1. BeP2 (beryllium diphosphide) in P21/c, #14: PET-OMAD-S (machine-learned potential) formation energy -0.3 eV atom⁻¹
2. Zr4TiIn3 in I4/mmm: GGA-PBEsol formation energy -0.3 eV atom⁻¹